rev-vdW-DF2 run on titanium vanadium silicide (TiVSi4) [Amm2], (010) surface, 7.0 Å film (remark: doubtful: it includes the strain energy of another functional's geometry) finished: γ_surf = 2.0 J/m2